Computed values

We ran DFT (PBEsol) on monoclinic CsKLiSb (space group P21/m) and found that its volume is 38 Å³/atom.

We ran hybrid DFT (HSE06) on monoclinic Y8Co3IrPd2 (space group Pm) and found that its volume is 22 Å³/atom.

When hexagonal Y3PdIn5 (space group P-62m) is calculated with DFT (PBEsol), the volume is 23 Å³/atom.

When monoclinic CsVAs2S7 (space group C2) is calculated with DFT (PBEsol), the volume is 26 Å³/atom.